First-principles data

Calculations on an O atom (bonded to 2 In and 1 Ga; 3.42 Å from the defect) at an O vacancy holding one H (charge +1; as H on metal; the missing O was bonded to 1 In, 1 Ga and 1 Zn; nearest metals Zn at 1.8 Å, Ga at 2.2 Å, In at 2.2 Å, Ga at 3.2 Å and Zn at 3.7 Å) in amorphous InGaZnO4 of low density (4.75 g/cm³) with r²SCAN (remark: such values missed their lab check; a learned potential made the glass) yield a ¹⁷O quadrupole coupling constant (C_Q) of 5.49 MHz and an electric field gradient asymmetry parameter of 0.10.